DFT results

According to r2SCAN+rVV10, Ni2GeO6 in C2/m has a ⟨d_NN⟩ (Ni site, 6-fold coordination) of 1.864 angstrom.
According to r2SCAN+rVV10, monoclinic Au2 F8 Ni1 in C2/m, #12 has a ⟨d_NN⟩ (Ni site, 6-fold coordination) of 1.998 angstrom.
At the DFT (r2SCAN) level, monoclinic Al2 Ni1 Pd1 Ta2 in C2/m, #12 shows a ⟨d_NN⟩ (Ni site, 6-fold coordination) of 2.480 angstrom.